Computed values

Formula	Space group	Functional	Remark	Energy of mixing from WN and WP in the P-6m2 structure [meV/atom]
W3PN2	R32	r2SCAN	doubtful: the cell and its end members may not have kept one structure	250.1
W3P2N	R32	RPA@r2SCAN	doubtful: it includes the strain energy of another functional's geometry	239.6